Computed values

[r2SCAN] TiWRe in P4mm, (103) surface: surface energy γ = 3.2 J m⁻²
[r2SCAN] GdNiAl(213̄0) surface in P6̄2m, hexagonal: surface energy γ = 1.4 J m⁻²